When an In atom (with a share of the trapped electrons; neighbours O at 2.13, 2.18, 2.18 and 2.31 Å; nearest metal In at 2.78 Å; 2.52 Å from the defect) at interstitial H (charge -1; as a hydroxyl; nearest metals In at 2.5 Å, In at 2.5 Å, In at 2.7 Å, Zn at 2.8 Å and In at 2.9 Å) in a-In-Zn-O (cation ratio In:Zn = 1:1) is calculated with LAK ΔSCF on r2SCAN geometries (remark: not checked against measurements; a learned potential made the glass; it may ionize in a larger cell; metals trap two of the electrons, and in HSE06 such forms are almost never as stable as charge +1; without the cell's charged background, about 0.2 eV higher per unit of positive charge), the core-level In 3d binding-energy shift (relative to its element's mean in the defect-free film) is -0.44 eV.
When Zr diffusion via vacancies in Nb1 Si2 [P6222] (on Nb's site, paired with a vacancy of Nb, rich limits set by the pure elements or spontaneous vacancies, ignoring other compounds) is calculated with RPBE on r2SCAN geometries (remark: the same calculation in r2SCAN missed its lab check; an upper bound; diffusion in real samples may be far faster), the activation energy of diffusion with equilibrium vacancies (Nb-rich) is 8.11 eV and the activation energy of diffusion with equilibrium vacancies (Si-rich) is 6.53 eV.
We ran PBE0-D3(BJ)//ωB97X-D3(BJ) on the gas-phase dissociative electron attachment e⁻ + Ni(allyl)(hfac) → Ni(hfac)⁻ + allyl (hfac: hexafluoroacetylacetonato) (remark: not checked against measurements; the double hybrid and the other functionals disagree; a ground state's spin is unsure) and found that its thermochemical threshold energy at 0 K is 0.89 eV.
We ran RPBE on r2SCAN geometries on solute Na atoms in N1 V1 [P-6m2] (rich limits set by the pure elements or spontaneous vacancies, ignoring other compounds) (remark: the same calculation in r2SCAN missed its lab check; a structure wasn't relaxed in its final electronic state; this route is in doubt) and found that its equilibrium activation energy of diffusion by V vacancies, from its most stable site (V-rich) is 5.97 eV and its equilibrium activation energy of diffusion by V vacancies, from its most stable site (N-rich) is 4.03 eV.
We ran r2SCAN on r2SCAN+rVV10 geometries on a C atom (bonded to F, and to 2 Si and 2 Ti of the surface) of intact adsorbed CF on bare, unpassivated (001) surface of the C54 polymorph of TiSi2 (coverage 0.64 per nm²) (remark: the thin slab distorts; the surface is metastable, as it has a lower form; at best metastable, as a reacted form is lower) and found that its Bader charge of C (ground state) is -1.29 e, its Bader charge of C (with the core hole, counting its charge) is -1.28 e and its adsorbate's gain of Bader electrons with the core hole (which overstates the charge transfer) is 0.72.
When the reaction SbH* → Sb* + H* (decomposition of an adsorbed fragment; the group's H moves to a surface Si atom that is two bonds from its site) bridging the two atoms of one dimer (Si and Si) on otherwise uncovered Si0.5Ge0.5(001)-2×1, commensurate with the silicon lattice at −2.0% strain (2.36 nm² cell) is calculated with HSE06-D3(BJ)//r2SCAN+rVV10 (remark: r2SCAN+rVV10 missed its lab check on barriers; one random arrangement of the alloy), the activation barrier is 0.49 eV and the reverse barrier is 0.61 eV.
We ran PBEsol on HSE06 geometries on the N-Si pair (N_{O}–Si_{Al}) in sapphire (Al2O3) (charge -1, spin 1/2, about C1 symmetry, nucleus: O with 3 Al at 1.77 to 1.89 Å, 2.49 Å from the atom with the most spin) (remark: this charge is never the stable one) and found that its isotropic ¹⁷O hyperfine coupling a is -98.2 MHz, its axial ¹⁷O hyperfine coupling b (A∥ = a + 2b) is -11.9 MHz, its quadrupole coupling eQVzz/h of ¹⁷O is 2.61 MHz and its net spin on the atom (in its Voronoi cell) is 0.097 electrons.
When the reaction O-H* + Sn(OMe)4 → O-Sn(OMe)3* + MeOH (first ligand exchange) on hydroxylated bixbyite In2O3(111) with 3.4 bridging OH/nm² (1.78 nm² cell) is calculated with HSE06-D3(BJ)//r2SCAN+rVV10 (remark: not checked against measurements), the adsorption energy before reaction (negative if bound) is -3.44 eV, the reaction energy (from the separated reactants to the separated products) is -1.80 eV, the reaction energy (from the separated reactants to the separated products, at the best site found) is -2.03 eV, the reaction energy (from the separated reactants to the adsorbed products, before desorption) is -2.41 eV and the desorption energy of the gaseous product is 0.62 eV.
When the Br2-induced oxidation in water of the Al–N linkage in an Al(OH)2(H2O)–NH2 cluster representing AlN (3 further explicit waters, etchant at 1 mol/L, multistep oxidation) is calculated with PBE0-D3(BJ)/SMD//B3LYP-D4 (remark: this method missed its lab check; a structure keeps a stray imaginary mode; includes the metal's uptake of water; the metal may hold too few waters), the Gibbs energy of the third transition state relative to the separated reactants (Al-N breaks, 25 °C) is 27.5 kJ/mol.
When Re single atom on a free-standing 1H-TaS2 monolayer with a single O-for-S substitution in the top S layer (where it lands from below) is calculated with rev-vdW-DF2 (remark: the same calculation in r2SCAN+rVV10 missed its lab check), the height above the sheet's mid-plane is -1.67 Å.
We ran r2SCAN+rVV10//rev-vdW-DF2 on solid Pb(C12H28NP2Te2)2 (C12H28NP2Te2 has SMILES CC(C)P(=[Te])(N=P([Te-])(C(C)C)C(C)C)C(C)C) (molecular crystal, space group C2/c, 4 formula units per primitive cell) (remark: the same calculation in rev-vdW-DF2 missed its lab check on differences between like compounds) and found that its static sublimation energy (no vibrations) is 233.0 kJ/mol and its sublimation enthalpy at 298 K (estimated as the static energy minus 2RT) is 228.1 kJ/mol.
When a Cl atom (bonded to 2 Zn of the surface) of reacted AlMe2Cl (split into C2H6Al (on F, O and Zn) and Cl (on Zn)) on fluorinated wurtzite ZnO(10-10), with 11.9 F per nm² (coverage 0.75 per nm²) is calculated with r2SCAN ΔSCF on r2SCAN+rVV10 geometries (remark: not checked against measurements; the surface is metastable, as it has a lower form; other products may be lower), the core-level Cl 2p3/2 binding-energy shift (relative to Cl bonded to Al in gaseous AlMe2Cl) is 0.10 eV, the initial-state part of the Cl 2p3/2 shift (relative to Cl bonded to Al in gaseous AlMe2Cl) is 1.72 eV and the final-state (screening) part of the Cl 2p3/2 shift (relative to Cl bonded to Al in gaseous AlMe2Cl) is -1.62 eV.
We ran r2SCAN+rVV10 on HfO2:Ba (6.25 cat%) in the monoclinic P21/c phase with compensating V_O on 3.12% of sites (clamped to the polar phase's (111) plane at -2% biaxial strain, in its own lowest orientation, one quasi-random Hf30Ba2O62 cell) (remark: not checked against measurements; the monoclinic phase is strongly distorted) and found that its shortest edge of the pseudocubic cell is 5.060 Å, its middle edge of the pseudocubic cell is 5.169 Å and its longest edge of the pseudocubic cell is 5.328 Å.
When N on O's site next to Nb on Zr's site in monoclinic ZrO2 [P21/c] (charge -1, spin 1/2, on the O site with 4 Zr at a mean 2.21 Å, about C1 symmetry, nucleus: Zr with 7 O at 2.05 to 2.28 Å, 3.43 Å from the atom with the most spin) is calculated with DD-PBE0 on HSE06 geometries (remark: hardly checked against measurements for such a metal; the isotropic part lacks core polarization), the axial ⁹¹Zr hyperfine coupling b (A∥ = a + 2b) is 0.54 MHz.
When CH3C(C)NH2* dissociation to CH3C(C)NH* + H* at the (111) surface of platinum is calculated with rev-vdW-DF2 (remark: this method missed its lab check), the activation barrier from the adsorbed reactant is 1.07 eV.
When a Ga atom (bonded to 5 O; 3.78 Å from the defect) at an O vacancy (charge 0; the missing O was bonded to 3 Ga and 1 Zn; nearest metals Ga at 1.4 Å, Ga at 1.8 Å, Ga at 2.4 Å, Zn at 2.5 Å and Ga at 3.7 Å) in amorphous multicomponent oxide with In, Ga and Zn cations in a mole ratio of 1:4:1 is calculated with LAK on r2SCAN geometries (remark: such values missed their lab check; a learned potential made the glass), the quadrupole coupling C_Q of ⁷¹Ga is 11.1 MHz.
When SiH3SiHSiH3 adsorbed on Si-terminated Mo3Si(110) precovered with 8.9 Cl per nm² (1.35 nm² cell) is calculated with rev-vdW-DF2 (remark: this method missed its lab check on clean surfaces; the layer rearranges into a higher form than its reference, and a lower one may exist), the formation energy (against SiH4(g) and H2(g)) is 0.36 eV.
When gaseous Zr(GeH3)Cl3⁺ (doublet, rearranged, cation of: trichloro(germyl)zirconium) is calculated with ωB97X-D3(BJ), the Hirshfeld charge on the Zr atom is 0.70 e, the Hirshfeld charge on each Cl atom is -0.06 e, the Hirshfeld spin population on the Zr atom is 0.18 and the Hirshfeld spin population on each Cl atom is 0.02.
When the Al-Hf pair (Al_{Y}–Hf_{Y}) in cubic Y2O3 (charge 0, spin 1/2, on the Y site with 6 O at a mean 2.28 Å and the Y site with 6 O at a mean 2.28 Å, about C1 symmetry, nucleus: O with 1 Hf at 2.08 Å and 3 Y at 2.27 to 2.33 Å, 4.16 Å from the atom with the most spin) is calculated with r2SCAN on HSE06 geometries, the quadrupole coupling eQVzz/h of ¹⁷O is -0.95 MHz and the net spin on the atom (in its Voronoi cell) is 0.053 electrons.
When a ferroelectric o-phase (Pca21) HfO2 (001) layer between two grounded Ti-terminated TiN (111) contacts (8 cation planes thick, rock-salt TiN strained to fit the film, abrupt single-domain model, polarization counted from cubic fluorite, with 1 O removed for each outermost cation at its top interface, polarized toward the top interface, planes counted from the interface that the polarization points away from) is calculated with r2SCAN+rVV10 (remark: not checked against measurements), the density of states at the Fermi level in cation plane 1 is 0.26 per eV per cation, the density of states at the Fermi level in cation plane 2 is 0.013 per eV per cation, the density of states at the Fermi level in cation plane 3 is 0.0019 per eV per cation, the density of states at the Fermi level in cation plane 4 is 0.00052 per eV per cation, the density of states at the Fermi level in cation plane 5 is 0.0025 per eV per cation and the density of states at the Fermi level in cation plane 6 is 0.034 per eV per cation.
We ran harmonic transition-state theory on r2SCAN+rVV10//rev-vdW-DF2 on Co(CO)3(NO)* → Co(CO)2(NO)* + CO* on CH3-precovered (5.1 nm⁻²) Co/Si-terminated CoSi(100) (1.17 nm² cell) (remark: the same calculation in rev-vdW-DF2 missed its lab check on clean surfaces' barriers; the barrier may be too high, as the path starts above the reactants' lowest state; the layer rearranges into a higher form than its reference, and a lower one may exist; any barrier to entering the layer is left out; the slab's lower magnetic state isn't used; may be too fast, as any rise to the separated fragments isn't counted) and found that its log10 of the reaction probability per collision from the gas (300 °C, if the layer doesn't block it) is 0.0.
We ran r2SCAN+rVV10 on antipolar orthorhombic (Pbca) HfO2 with Lu on 6.25% of the cation sites and compensating vacancies on 1.56% of the O sites (clamped to the polar phase's (111) plane at +2% biaxial strain, in its own lowest orientation, one quasi-random Hf30Lu2O63 cell) and found that its mean Bader charge of Lu is 2.21 e, its mean Bader charge of Hf is 2.73 e and its mean Bader charge of O is -1.37 e.
We ran RPBE ΔSCF on r2SCAN+rVV10 geometries on a C atom (in C5MoO5; bonded to O, and to 3 Pd of the surface) of reacted Mo(CO)6 (split into C5MoO5 (on Pd) and CO (on Pd)) on bare Pd(111) (coverage 0.95 per nm²) (remark: not checked against measurements; other products may be lower) and found that its core-level C 1s binding-energy shift (relative to C bonded to O and Mo in gaseous hexacarbonylmolybdenum, after adding the adsorbate-free surface's work function) is -2.43 eV.
When a NaCl-type MgO–CaO superlattice with (111) orientation (2 and 2 cation planes in turn, stress-free, space group R-3m, pseudocubic axes a ≤ b ≤ c) is calculated with r2SCAN+rVV10 (remark: not checked against measurements), the lattice constant a is 4.494 Å, the lattice constant b is 4.494 Å, the lattice constant c is 4.494 Å, the volume per formula unit is 22.69 Å³ and the largest deviation of a cell angle from 90° is 0.2 degrees.